CrNi4(1 1 0) surface (space group I4/m), film thickness 3.9 Å by optB88-vdW -> work function 4.29 eV
UB2O6 (space group C2), free-standing 2D crystal, 2-layer by MACE-MPA-0+D3(BJ) (machine-learned potential) -> energy of cleavage 0.40 J/m^2